First-principles data

crystal	space group	system	method	result
Hf4SO7	P1	[010] axis strained uniaxially by +1%	SevenNet-l3i5 (machine-learned potential)	cell volume per atom 12.3 Å³/atom
Ni2CoFe	Cm	-	MEAM (force field)	cell volume per atom 11.3 Å³/atom
VBiSe4	P2/m	-	PBE+D3(BJ)	mean density of states in a window of roughly ±0.2 eV centred on E_F 0.541 states/eV per atom; DOS spin polarization near E_F 46.42 %; max. atomic spin moment m_s 0.653 μ_B
Sn2Ni3Pd3	Pmm2	-	SevenNet-l3i5 (machine-learned potential)	cell volume per atom 15.0 Å³/atom
TiSnS4	Pc	-	GGA-PBEsol	avg. NN distance at the Ti site (7 neighbors) 2.491 Å
MoW2O9	P-3m1	(0001)-plane biaxial strain: +1%	GGA-PBE	length of lattice vector a 5.470 Å; c lattice constant 6.556 Å; volumetric mass density 5.940 g/cc; mean nearest-neighbor separation 1.918 Å; minimum first-shell coordination distance d_min of W 1.923 Å; largest W–ligand distance in the first coordination shell 1.923 Å
ordered SrZr0.5Ti0.5O3	P4/mmm	-	r2SCAN meta-GGA	enthalpy of formation -3.49 eV atom⁻¹
AlZnMn2	P4/mmm	-	SCAN	total magnetic moment per atom 1.47 Bohr magnetons per atom